Within r2SCAN meta-GGA, As replacing Se in K₅CoSeO₂ [P4/mmm, #123] (sublattice concentration 1/4) is found to have a substitution energy of 2.47 eV.
Sb replacing Te in CuAlSeTe [Cc, #9] (sublattice concentration 1/8) was studied in PET-MAD-S 1.6 (machine-learned potential), where its substitution energy equals 1.20 eV.
Sb replacing As in AsP₃ [R3, #146] (sublattice concentration 1/18) was studied in HSE06 hybrid DFT (remark: doubtful: it includes the strain energy of another functional's geometry), where its substitution energy equals 0.24 eV.
Hf replacing Zr in ZrCu₂Ga [P6₃/mmc, #194] (sublattice concentration 1/8) was studied in BEEF-vdW, where its substitution energy equals 0.20 eV.
Within BEEF-vdW, Bi replacing Al (site 1 of 2) in D022 tantalum trialuminide (sublattice concentration 1/27) is found to have a substitution energy of 3.73 eV.
Ag replacing Li in lithium manganese(III) oxide [Fddd, #70] (sublattice concentration 1/8) was studied in r2SCAN meta-GGA, where its substitution energy equals 4.76 eV.
S replacing Sb in ordered In₀.₅Al₀.₅As₀.₇₅Sb₀.₂₅ [P3m1, #156] (sublattice concentration 1/4) was studied in DFT-LDA (remark: doubtful: it includes the strain energy of another functional's geometry), where its substitution energy equals -0.63 eV.
Se replacing C in CV₂ [P3̄m1, #164] (sublattice concentration 1/9) was studied in HSE06 hybrid DFT, where its substitution energy equals 4.10 eV.
Within HSE06 hybrid DFT, Ir replacing Rh in RhTe₆I₃ [R3̄c, #167] (sublattice concentration 1/4) (remark: doubtful: it includes the strain energy of another functional's geometry) is found to have a substitution energy of 0.38 eV.
Within MACE-MPA-0+D3(BJ) (machine-learned potential), Cl replacing Te (site 5 of 7) in MgCd₅ZnTe₇ [R3m, #160] (sublattice concentration 1/21) is found to have a substitution energy of -0.52 eV.
Within SevenNet-l3i5 (machine-learned potential), Pb replacing In (next to 2 Ir) in BaIrIn₄ [Pmma, #51] (sublattice concentration 1/16) is found to have a substitution energy of 0.68 eV.
Hf substituting for La (site 3 of 5) in La12In3Ga [P4/mmm] (1 in 24) was studied in DFT (PBEsol), where its substitution energy equals 0.86 eV.
Li replacing In in w-indium nitride (sublattice concentration 1/18) was studied in DFT (PBEsol) (remark: doubtful), where its substitution energy equals 2.68 eV.
Sn replacing Al (site 3 of 4) in Ti₃Al₇ [P1̄, #2] (sublattice concentration 1/21) was studied in HSE06 hybrid DFT, where its substitution energy equals 0.81 eV.
Hg replacing Al in silver aluminium sulfide [P3m1, #156] (sublattice concentration 1/9) was studied in DFT (PBEsol), where its substitution energy equals 3.56 eV.
Within DFT (PBEsol), Pt substituting for Rh in Rh2PdSb [I4/mmm] (1 in 16) is found to have a substitution energy of 0.05 eV.
Within DFT-LDA, Sn substituting for Al in MnAl12 [Im-3] (1 in 24) (remark: doubtful: it includes the strain energy of another functional's geometry) is found to have a substitution energy of 0.68 eV.
Se substituting for Br in RbZn2BO3Br2 [R32] (1 in 8) was studied in MACE-MPA-0 (machine-learned potential), where its substitution energy equals 2.38 eV.
Within OFR2, Pt replacing Hg in beta-mercury sulfide [F4̄3m, #216] (sublattice concentration 1/16) (remark: doubtful: it includes the strain energy of another functional's geometry) is found to have a substitution energy of 1.43 eV.
Cr substituting for Fe in Ba3Fe2SnO9 [P4/mmm] (1 in 4) was studied in r2SCAN+rVV10 (remark: doubtful: it includes the strain energy of another functional's geometry), where its substitution energy equals -1.85 eV.
Within DFT-LDA, As substituting for Ge (10-fold site) in HfTi3Ge2Si6 [C2] (1 in 6) (remark: doubtful: it includes the strain energy of another functional's geometry) is found to have a substitution energy of -0.34 eV.
Sn substituting for Si in Pt3Si [Pnma] (1 in 8) was studied in AM05 (remark: doubtful: it includes the strain energy of another functional's geometry), where its substitution energy equals 1.48 eV.
Ga replacing Mn (6-fold site) in Mn₂HfSnO₆ [R3, #146] (sublattice concentration 1/8) was studied in r2SCAN meta-GGA, where its substitution energy equals 2.25 eV.
Mn replacing Al in B8 aluminum arsenide (sublattice concentration 1/18) was studied in MACE-MPA-0 (machine-learned potential), where its substitution energy equals 0.07 eV.